Computed values

According to RPA+ on r2SCAN's orbitals, O migration by the vacancy mechanism in La2O3 (hexagonal, charge +2) (remark: not checked against measurements) has an E$_{mig}$ for one 3.14 Å hop (second-shortest jump length) of 0.57 eV.

At the HSE level, diffusion of the $\mathrm{N_{O}}$-$\mathrm{Vac_{O}}$ complex in rutile SnO$_2$ (q=+1) (remark: this method missed its lab check) shows a migration barrier along [0 0 1] of 2.10 eV.

According to CCSD(T) embedded in RPA+, interstitial hydrogen ($\mathrm{H_{i}}$) diffusion in As1 Ga1 (q=-1) has a migration energy for three-dimensional diffusion of 0.99 eV.

According to RPA+ on HSE06's orbitals, interstitial ruthenium ($\mathrm{Ru_{i}}$) diffusion in corundum Al$_2$O$_3$ (q=+2) (remark: At the highest saddle the closed shell isn't the lowest electronic state; this method missed its lab check) has a migration barrier along [0 0 1] of 4.73 eV.

According to r²SCAN, diffusion of the $\mathrm{B_{C}}$-$\mathrm{Vac_{C}}$ complex in 4H-SiC (q=+1) has a migration barrier within the (0 0 1) plane of 5.35 eV, a highest TS energy among impurity hops of 4.16 eV and an upper bound for the barrier height of long-range 3-D migration of 5.97 eV.

At the RPA+ on HSE06's orbitals level, interstitial nitrogen ($\mathrm{N_{i}}$) diffusion in bixbyite Y$_2$O$_3$ (q=-3) (remark: In r2SCAN a form with the displaced host atom further from the guest, or the host further rearranged, lies up to 0.3 eV below the lowest compact form; this method missed its lab check) shows a migration energy for three-dimensional diffusion of 2.15 eV.

At the r2SCAN on a learned potential's paths level, interstitial thulium ($\mathrm{Tm_{i}}$) diffusion in Al2 Tm3 [P4$_2$/mnm] (path: the easiest) shows a barrier height for migration of 0.27 eV.

At the HSE level, interstitial palladium ($\mathrm{Pd_{i}}$) diffusion in fluorite-type CaF$_2$ (q=0) shows a migration barrier in all three dimensions of 0.79 eV.